We ran r2SCAN meta-GGA on HfRuGe (space group #187) and found that its Debye characteristic temperature from elastic data is 279.1 K.
We ran DFT (PBEsol) on Fe3Co4Pt3 (space group #156) and found that its E_form is 0.07 eV atom⁻¹.
When ZrCo6Ge4Si2 (space group #187) is calculated with PET-OMat-S (machine-learned potential), the C44 is 84.36 GPa, the Poisson's ratio (Hill) is 0.259, the longitudinal wave velocity of the polycrystalline aggregate is 6.332 km/s, the isotropic aggregate V_S is 3.614 km/s and the Debye characteristic temperature from elastic data is 510.4 K.
When MgAuP (space group #194) (at 12 gigapascals) is calculated with r2SCAN meta-GGA, the lattice parameter a is 4.088 Å, the lattice parameter c is 6.689 Å, the crystal density is 8.656 g/cm³, the nearest-neighbor distance averaged over all atoms is 2.537 Å, the shortest Au nearest-neighbour distance is 2.360 Å and the maximum first-shell bond length around gold is 2.360 Å.
We ran MACE-MPA-0+D3(BJ) (machine-learned potential) on ScAgHfSe4 (space group #74) and found that its shear modulus (VRH average) is 14.43 GPa, its isotropic Young's modulus in the Voigt–Reuss–Hill (VRH) scheme is 40.21 GPa, its Poisson's ratio (Hill) is 0.393, its longitudinal wave velocity of the polycrystalline aggregate is 3.624 km/s, its isotropic aggregate V_S is 1.521 km/s and its Debye characteristic temperature from elastic data is 176.1 K.
When Pd2Ir3Ni2 (space group #160) (in the Pd2Co3Ni2 lattice) is calculated with DFT (PBEsol), the density of states N(E) averaged over approximately E_F ± 0.2 eV is 1.185 states/eV per atom.
When Ta3BC3 (space group #44) is calculated with PET-OMat-S (machine-learned potential) (remark: without LO-TO splitting), the highest Γ-point phonon frequency is 744 cm^-1.
When MgTlAlTe4 (space group I-4) is calculated with PET-OMAD-S (machine-learned potential) (remark: without LO-TO splitting), the highest Γ-point phonon frequency is 315 cm^-1.
When Ca2NiCu3Ga4 (space group #115) is calculated with rVV10 (remark: doubtful: it includes the strain energy of another functional's geometry), the E_form is -0.33 eV atom⁻¹.
We ran MACE-MPA-0 (machine-learned potential) on post-perovskite Fe2O3 (space group Cmcm) (-1.6% biaxial strain in the (001) plane) and found that its elastic strain energy is 5.462 meV/atom and its mean in-plane stress σ_∥ (positive = tensile) is -5.473 GPa.
We ran r2SCAN meta-GGA on Ca2SrCuO4 (space group #65) (in the Ca2CdCuO4 lattice) and found that its density of states N(E) averaged over approximately E_F ± 0.2 eV is 0.145 states/eV per atom.
We ran B1WC on C12H18Cd2Cl4N6Te2 (space group #2) and found that its theoretical E_g is 2.92 eV.
We ran DFT-LDA on Sr2MgSO6 (space group #225) and found that its average volume per atom is 10.2 Å³/atom.
We ran OFR2 on C12H10Br2CdN2O4 (space group #2) (remark: doubtful) and found that its electron band mass is 7.25 mₑ.
When Cu2CdSiTe4 (space group Ama2) is calculated with SevenNet-l3i5 (machine-learned potential), the average volume per atom is 28.7 Å³/atom.
We ran r2SCAN meta-GGA on MnIn12 (space group Im-3) (at 2 GPa) and found that its total magnetic moment per atom is 0.28 Bohr magnetons per atom.